Formula, Case, Theory, Remark, Result
a-InZnO (In:Zn = 1:5), "Zn atom (bonded to 4 O; 3.79 Å from the defect) at interstitial H (charge +1; as a hydroxyl; nearest metals Zn at 2.3 Å, Zn at 2.4 Å, In at 2.5 Å, In at 2.7 Å and Zn at 2.9 Å)", LAK on r²SCAN geometries, such values missed their lab check; a learned potential made the glass, nuclear quadrupole coupling constant C_Q of ⁶⁷Zn 34.2 MHz
a-GaZnO (Ga:Zn = 1:1), "Zn atom (bonded to 4 O; to 3 O without the defect; 2.55 Å from the defect) at interstitial H (charge -1; as a hydroxyl; nearest metals Zn at 2.4 Å, Zn at 2.4 Å, Zn at 2.5 Å, Zn at 2.6 Å and Ga at 2.7 Å)", DFT (r2SCAN), such values missed their lab check; a learned potential made the glass; metals trap two of the electrons; includes a lasting rearrangement of the glass, nuclear quadrupole coupling constant C_Q of ⁶⁷Zn -27.5 MHz; EFG asymmetry parameter η 0.71
amorphous In-Ga-Zn oxide (In:Ga:Zn = 5:1:3), "Zn atom (bonded to 4 O; 2.37 Å from the defect) at an O vacancy (charge +2; the missing O was bonded to 2 In and 2 Zn; nearest metals In at 2.1 Å, Zn at 2.4 Å, In at 2.5 Å, Zn at 2.7 Å and Zn at 2.9 Å)", LAK on r²SCAN geometries, such values missed their lab check; a learned potential made the glass; includes a lasting rearrangement of the glass, nuclear quadrupole coupling constant C_Q of ⁶⁷Zn 29.1 MHz
amorphous Ga-Zn oxide (Ga:Zn = 1:2), "Zn atom (bonded to 5 O; 2.16 Å from the defect) at an O vacancy holding two H (charge +2; as one H on metal and a hydroxyl; the missing O was bonded to 1 Ga and 3 Zn; nearest metals Zn at 1.7 Å, Zn at 2.0 Å, Zn at 2.9 Å, Ga at 3.0 Å and Zn at 3.1 Å)", HSE06 on r²SCAN geometries, such values missed their lab check; a learned potential made the glass; includes a lasting rearrangement of the glass, nuclear quadrupole coupling constant C_Q of ⁶⁷Zn 17.7 MHz
amorphous 1:1:4 indium-gallium-zinc oxide, "Zn atom (bonded to 4 O at 1.93 to 1.97 Å), undefected host, quenched structure no. 6", r²SCAN with semicore states, such values missed their lab check; a learned potential made the glass, nuclear quadrupole coupling constant C_Q of ⁶⁷Zn 7.3 MHz
a-GaZnO (Ga:Zn = 1:5), "Zn atom (neighbours O at 1.87, 1.91, 2.07, 2.15 and 2.46 Å; nearest metal Ga at 2.72 Å; 2.26 Å from the defect) at interstitial H (charge +1; as a hydroxyl; nearest metals Zn at 2.3 Å, Zn at 2.3 Å, Zn at 2.5 Å, Zn at 2.6 Å and Zn at 2.6 Å)", HSE06 on r²SCAN geometries, such values missed their lab check; a learned potential made the glass, nuclear quadrupole coupling constant C_Q of ⁶⁷Zn -31.2 MHz; EFG asymmetry parameter η 0.55
amorphous In-Ga-Zn oxide (In:Ga:Zn = 2:1:3), "Zn atom (bonded to 4 O; 3.64 Å from the defect) at an O vacancy holding one H (charge -1; as H on metal; the missing O was bonded to 2 In and 2 Zn; nearest metals Zn at 1.7 Å, In at 1.8 Å, Zn at 2.0 Å, In at 2.4 Å and In at 3.5 Å)", LAK on r²SCAN geometries, "such values missed their lab check; a learned potential made the glass; it may ionize in a larger cell; metals trap two of the electrons, and in HSE06 such forms are almost never as stable as charge +1", nuclear quadrupole coupling constant C_Q of ⁶⁷Zn 15.2 MHz
amorphous 5:1:6 indium-gallium-zinc oxide, "Zn atom (bonded to 4 O; 2.86 Å from the defect) at an O vacancy (charge 0; the missing O was bonded to 2 In and 2 Zn; nearest metals In at 1.6 Å, In at 1.9 Å, Zn at 2.3 Å, Zn at 2.7 Å and Zn at 2.9 Å)", DFT (r2SCAN), "such values missed their lab check; a learned potential made the glass; the sign means little, as η is near 1", nuclear quadrupole coupling constant C_Q of ⁶⁷Zn -12.8 MHz; EFG asymmetry parameter η 0.98
amorphous Ga-Zn oxide (Ga:Zn = 2:1), "Zn atom (bonded to 4 O; to 5 O without the defect; 2.83 Å from the defect) at an O vacancy holding two H (charge +2; as one H on metal and a hydroxyl; the missing O was bonded to 2 Ga and 1 Zn; nearest metals Ga at 1.7 Å, Zn at 2.0 Å, Ga at 2.5 Å, Zn at 2.9 Å and Ga at 3.1 Å)", HSE06 on r²SCAN geometries, such values missed their lab check; a learned potential made the glass; includes a lasting rearrangement of the glass, nuclear quadrupole coupling constant C_Q of ⁶⁷Zn 24.4 MHz
a-InZnO (In:Zn = 1:2), "Zn atom (bonded to 4 O at 1.91 to 2.00 Å), undefected host, quenched structure no. 7", LAK on r²SCAN geometries, such values missed their lab check; a learned potential made the glass, nuclear quadrupole coupling constant C_Q of ⁶⁷Zn 21.3 MHz
a-InZnO (In:Zn = 1:3), "Zn atom (bonded to 4 O at 1.98 to 2.04 Å), undefected host, quenched structure no. 5", r²SCAN with semicore states, "such values missed their lab check; a learned potential made the glass; the sign means little, as η is near 1", nuclear quadrupole coupling constant C_Q of ⁶⁷Zn -15.9 MHz
a-InZnO (In:Zn = 2:1), "Zn atom (bonded to 5 O; 3.20 Å from the defect) at interstitial H (charge -1; as a hydroxyl; nearest metals In at 2.5 Å, Zn at 2.5 Å, In at 2.6 Å, In at 2.7 Å and In at 3.0 Å)", LAK on r²SCAN geometries, "such values missed their lab check; a learned potential made the glass; it may ionize in a larger cell; metals trap two of the electrons, and in HSE06 such forms are almost never as stable as charge +1", nuclear quadrupole coupling constant C_Q of ⁶⁷Zn -21.5 MHz
amorphous 1:3:6 indium-gallium-zinc oxide, "Zn atom (bonded to 4 O; 2.37 Å from the defect) at interstitial H (charge +1; as a hydroxyl; nearest metals Zn at 2.3 Å, Zn at 2.4 Å, Ga at 2.5 Å, Zn at 2.6 Å and Ga at 2.7 Å)", DFT (r2SCAN), such values missed their lab check; a learned potential made the glass, nuclear quadrupole coupling constant C_Q of ⁶⁷Zn -17.0 MHz; EFG asymmetry parameter η 0.76
amorphous In-Ga-Zn oxide (In:Ga:Zn = 2:3:1), "Zn atom (bonded to 4 O; 3.01 Å from the defect) at an O vacancy with one H 2.9 Å away (charge -1; as H on metal; the missing O was bonded to 1 In and 2 Ga; the metals nearest to the vacant site are Ga at 1.4 Å, Ga at 1.6 Å, In at 2.2 Å, Ga at 2.8 Å and Ga at 3.5 Å)", LAK on r²SCAN geometries, "such values missed their lab check; a learned potential made the glass; metals trap two of the electrons, and in HSE06 such forms are almost never as stable as charge +1", nuclear quadrupole coupling constant C_Q of ⁶⁷Zn -26.8 MHz
amorphous 2:1:2 indium-gallium-zinc oxide, "Zn atom (bonded to 4 O at 1.96 to 2.06 Å), undefected host, quenched structure no. 5", LAK on r²SCAN geometries, such values missed their lab check; a learned potential made the glass, nuclear quadrupole coupling constant C_Q of ⁶⁷Zn 39.0 MHz
InGaZnO₄ in the amorphous state, "Zn atom (bonded to 4 O; 3.90 Å from the defect) at an O vacancy (charge +2; the missing O was bonded to 1 In and 2 Zn; nearest metals Zn at 2.0 Å, In at 2.2 Å, Zn at 2.4 Å, Ga at 2.7 Å and Ga at 2.7 Å)", DFT (r2SCAN), "such values missed their lab check; a learned potential made the glass; the sign means little, as η is near 1", nuclear quadrupole coupling constant C_Q of ⁶⁷Zn 21.9 MHz; EFG asymmetry parameter η 0.99